Computed values

| Crystal | Space group | Case | Theory | Remark | Reduction in lattice thermal conductivity at 300 K [%] | Increase in inverse thermal conductivity at 300 K [m K/kW] |
|---|---|---|---|---|---|---|
| 3C-SiC | - | substitutional Er on the Si site (ErSi), net charge -1 per defect, number density 1 x 10^20/cm^3, scattering by free charge carriers excluded | r²SCAN + T-matrix and Boltzmann transport | this method missed its lab check on dopants that give free carriers; the defect's scattering is probably a little low | 67 | 4.0 |
| monoclinic HfO₂ | P2₁/c | substitutional C on the Hf site (CHf), charge state 0, off-center C resembling a vacancy-interstitial pair, defect density 1e20 cm⁻³, directional average | PBEsol (partly with r²SCAN force constants) + T-matrix and Boltzmann transport | the same calculation in r2SCAN missed its lab check; the host's anharmonic force constants fit less well than usual | 28 | 30 |
| cubic MgO | Fm3̄m | substitutional Ni on the Mg site (NiMg), defect conc. 1E20/cm³, zero charge, 2 unpaired e⁻ | HSE06 (partly with r²SCAN force constants) + T-matrix and Boltzmann transport | the same calculation in r2SCAN missed its lab check; leaves out scattering by the defect's spin or reorientation | 14 | 3.0 |
| zinc blende GaAs | - | interstitial Al atom (Alᵢ), net charge +1 per defect, number density 1 x 10^20/cm^3, scattering by free charge carriers excluded | r²SCAN + T-matrix and Boltzmann transport | this method missed its lab check on dopants that give free carriers; the defect's scattering is probably a little low | 47 | 21 |
| alpha-Al₂O₃ | R3̄c | substitutional Ni on the Al site (NiAl), direction-averaged, q = +1, n_def = 1e20 cm⁻³, carrier-phonon scattering not included | HSE06 (partly with r²SCAN force constants) + T-matrix and Boltzmann transport | the same calculation in r2SCAN missed its lab check on dopants that give free carriers; the defect's scattering is probably a little low | 8.5 | 2.5 |
| α-Ga2O3 | R-3c | vacancy on O's site, neutral, 1e20 defects/cm³, averaged over directions | r²SCAN + T-matrix and Boltzmann transport | this method missed its lab check; may not be converged in the phonon mesh; the change in the bonds probably reaches beyond the atoms calculated; a lower structure may have been missed; this charge state may not be the stable one | 15 | 11 |
| zinc blende BN | - | interstitial Cu atom (Cuᵢ), net charge -1 per defect, number density 1 x 10^20/cm^3, scattering by free charge carriers excluded | r²SCAN + T-matrix and Boltzmann transport | this method missed its lab check on dopants that give free carriers; the defect's scattering is probably a little low | 70 | 2.8 |
| wurtzite GaN | - | substitutional Ru on the Ga site (RuGa), direction-averaged, q = +1, n_def = 1e20 cm⁻³, carrier-phonon scattering not included | HSE06 (partly with r²SCAN force constants) + T-matrix and Boltzmann transport | the same calculation in r2SCAN missed its lab check on dopants that give free carriers; the defect's scattering is probably a little low; from a small supercell, whose images affect the defect strongly | 37 | 2.5 |
| diamond (C) | - | substitutional Be dopant (BeC), net charge -2 per defect, number density 1 x 10^20/cm^3, scattering by free charge carriers excluded | r²SCAN + T-matrix and Boltzmann transport | this method missed its lab check on dopants that give free carriers | 43 | 0.32 |
| ZnInGaO4 | R3m | vacancy on O's site, ordered model, (1 Zn + 3 In)-coordinated O site, charge +2, no free-carrier scattering, 1e20 defects/cm³, averaged over directions | HSE06 (partly with r²SCAN force constants) + T-matrix and Boltzmann transport | the same calculation in r2SCAN missed its lab check on dopants that give free carriers; the defect's scattering is probably a little low; the real, disordered material conducts heat much less well; probably a little high, from the phonon mesh; a lower structure may have been missed; this charge state may not be the stable one | 19 | 9.0 |
| wurtzite AlN | - | interstitial Si atom (Siᵢ), direction-averaged, q = +4, n_def = 1e20 cm⁻³, carrier-phonon scattering not included | r²SCAN + T-matrix and Boltzmann transport | this method missed its lab check on dopants that give free carriers; the defect's scattering is probably a little low; rough, as an atom is too loosely held to be harmonic | 69 | 6.4 |
| zinc blende BP | - | interstitial N atom (Nᵢ), net charge +1 per defect, number density 1 x 10^20/cm^3, scattering by free charge carriers excluded | r²SCAN + T-matrix and Boltzmann transport | this method missed its lab check on dopants that give free carriers | 60 | 3.2 |
| zinc blende Ge₀.₅Si₀.₅ | - | substitutional Mn on the Ge site (MnGe), 1×10²⁰ neutral defects per cm³, each with 3 unpaired electrons, host modeled as ordered | PBEsol (partly with r²SCAN force constants) + T-matrix and Boltzmann transport | the same calculation in r2SCAN missed its lab check; leaves out scattering by the defect's spin or reorientation; rough, as its electronic state depends on the k-points; the real, disordered material conducts heat much less well | 77 | 30 |
| c-In₂O₃ | - | substitutional H on the O site (HO), net charge +1 per defect, number density 1 x 10^20/cm^3, scattering by free charge carriers excluded | HSE06 (partly with r²SCAN force constants) + T-matrix and Boltzmann transport | the same calculation in r2SCAN missed its lab check on dopants that give free carriers; the defect's scattering is probably a little low; rough, as an atom is too loosely held to be harmonic | 22 | 22 |
| diamond cubic Si | Fd3̄m | interstitial Ar atom (Arᵢ), N_defect = 1E+20 cm-3, zero defect charge | r²SCAN + T-matrix and Boltzmann transport | this method missed its lab check | 48 | 5.5 |
| cubic BAs | F-43m | Be on B's site, charge -1, no free-carrier scattering, 1e20 defects/cm³ | HSE06 (partly with r²SCAN force constants) + T-matrix and Boltzmann transport | the same calculation in r2SCAN missed its lab check on dopants that give free carriers | 81 | 2.5 |
| tetragonal rutile SnO₂ | - | substitutional Sc on the Sn site (ScSn), direction-averaged, q = -1, n_def = 1e20 cm⁻³, carrier-phonon scattering not included | HSE06 (partly with r²SCAN force constants) + T-matrix and Boltzmann transport | the same calculation in r2SCAN missed its lab check on dopants that give free carriers; the defect's scattering is probably a little low | 11 | 2.6 |